Bi2ScLuO6 (space group P3m1, #156) by SevenNet-l3i5 (machine-learned potential) => heat of formation -2.3 eV atom⁻¹